Simulation summary

Calculations on Br at a vacancy trap on the N sublattice of cubic WN in No. 221 with PBEsol on rescaled r²SCAN geometries (remark: not checked against measurements; the lowest interstitial has a host atom off its site, which may take a high barrier to reach; in the undisturbed crystal it would dissolve less, bind to vacancies much more strongly and perhaps move faster; the small cell strains the interstitial, raising its energy; the small cell strains the trapped impurity, raising its energy) yield a log10 of the vacancies per host atom needed to trap half of the Br (100 °C) of -37.5, a log10 of the vacancies per host atom needed to trap half of the Br (400 °C) of -20.4 and a log10 of the vacancies per host atom needed to trap half of the Br (800 °C) of -12.5.